{"formula": "MoO₁₂Se₃Y₂", "sg": "P1̄, triclinic", "xc": "HSE06 hybrid DFT", "theoretical least direct gap [eV]": 4.24}
{"formula": "CHf₆N₅", "sg": "C2/m, monoclinic", "xc": "isotropic Eliashberg theory in r2SCAN", "superconducting temperature by isotropic Eliashberg theory [K]": 3.8}
{"formula": "Sr2CuGa7", "sg": "P4mm", "case": "spin-orbit: if heavy", "xc": "r2SCAN meta-GGA", "phonon-limited resistivity at 300 K along the best direction in r2SCAN, with any correction for spin-orbit coupling [μΩ cm]": 16.20, "ratio of the highest to the lowest resistivity by direction in r2SCAN, with any correction for spin-orbit coupling": 2.74, "phonon-limited resistivity at 77 K by Ziman's formula in r2SCAN, with any correction for spin-orbit coupling [μΩ cm]": 3.84, "rise of the phonon-limited resistivity with temperature at 300 K in r2SCAN, with any correction for spin-orbit coupling [% per K]": 0.351, "Drude lifetime of the electrons at 300 K in r2SCAN, with any correction for spin-orbit coupling [fs]": 8.5, "plasma energy in r2SCAN, with any correction for spin-orbit coupling [eV]": 5.31}
{"formula": "O₄RuSr", "sg": "I4₁/a, tetragonal", "xc": "r2SCAN meta-GGA", "bulk modulus [GPa]": 73}